Calculated properties

1. W2MoTc (space group Fm-3m), (311) surface: DFT (PBEsol) E_vac − E_F 4.23 eV
2. orthorhombic CoZn (space group C222₁), (110) surface plane: r2SCAN meta-GGA E_vac − E_F 4.28 eV
3. tetragonal ordered PtHg₀.₅Cd₀.₅ (space group I4/mmm), (110) surface plane: r2SCAN meta-GGA E_vac − E_F 4.30 eV
4. orthorhombic CaLuHf₂N₄ (space group Imma), (110) surface plane: r2SCAN meta-GGA E_vac − E_F 1.71 eV